DFT results

Within DFT (r2SCAN), an O vacancy with added NH near the interface of Al2O3 on Al0.25Ga0.75N(0001) (a-Al2O3/Al0.25Ga0.75N(0001) Ga-face, interface 1, 0.8 Å into the a-Al2O3) (remark: one site in one model; this method missed its lab check) is found to have a nitrogen-hydrogen bond length, charge state 0 of 1.017 Å, a harmonic wavenumber of the N-H stretching vibration for charge state 0 of 3476 1/cm, an anharmonic N-H stretch wavenumber, charge state 0 of 3333 1/cm, a harmonic vibrational frequency of the N-D stretch, charge 0 of 2540 1/cm and an anharmonic N-D LVM wavenumber, q = 0 of 2463 1/cm.